Simulation summary

Formula, Space group, Case, Theory, Result
tetragonal TiTaN2, I4_1/amd, "cadmium diffusion by exchange with a vacancy, ordered compound, not a random alloy, X_N–V_N pair (X = migrating atom)", r²SCAN, net Bader charge of the Cd atom in the transition state -0.67 e; m_Cd at the TS 0 μB; defect relaxation volume in the saddle-point configuration 21.2 Å3; nearest cadmium-nitrogen distance at the transition state 2.27 angstrom; nearest cadmium-titanium distance at the transition state 2.39 angstrom; nearest cadmium-tantalum distance at the transition state 2.48 angstrom
zinc blende cadmium(II) telluride, -, "Te_Cd defect, q = 0", r²SCAN, Bader effective charge of an individual Cd atom at a distance of 5.0 Å from the defect center 0.58 e; mean Bader charge on 2 Cd atoms at 5.1 Å from the defect centre 0.58 e